First-principles data

Crystal, Space group, Case, Method, Remark, Result
In1 Pt6 W1, P4/mmm, -, HSEsol, -, average DOS within approximately ±0.4 eV of the Fermi level 0.483 states/eV per atom
Cu5 Pd1 Zn6, Cmmm, "neutral Zn vacancy (V_Zn) (next to 6 Cu, 2 Pd and 4 Zn), 36-atom simulation cell, with respect to the elemental phases", HSE06, doubtful: it includes the strain energy of another functional's geometry, E_f 1.13 eV
S5 Sc6, C2/m, "(110) face, 15.5 Å thin film", HSE06, -, calculated VBM–CBM gap 0.00 eV
La2NSeF, C2/m, "(110) surface, 15.1 Å film", HISS, -, ionization potential (IP) 5.20 eV